First-principles data

Within r2SCAN, diffusion of interstitial calcium in cubic tungsten mononitride (Pm-3m, #221) is found to have a QTAIM (Bader) net atomic charge of Ca at the saddle point of 1.20 e, a transition-state calcium magnetic moment of 0.01 Bohr magnetons, a defect relaxation volume in the saddle-point configuration of 17.3 Å^3 and a shortest Ca-N interatomic distance at the saddle point of 2.16 Å.
Vacancy-assisted calcium migration in hexagonal niobium diboride (P6/mmm, #191) (occupying the Nb lattice site, associated with a missing Nb atom) was studied in r2SCAN, where its calcium Bader net charge in the minimum-energy state equals 1.15 e, its magnetic moment of Ca in the lowest-energy state equals 0 Bohr magnetons, its relaxation volume Ω_rel of the lowest-energy state equals -0.2 Å^3, its closest Ca-B contact in the lowest-energy structure equals 2.47 Å and its closest Ca-Nb contact in the lowest-energy structure equals 3.12 Å.